Compound & Space group & System & Functional & Migration energy for three-dimensional diffusion [eV] \\
\hline
hcp Ag & P63/mmc & Ag migration by the vacancy mechanism, path: the easiest that leads in all three directions & r²SCAN on a learned potential's paths & 0.60 \\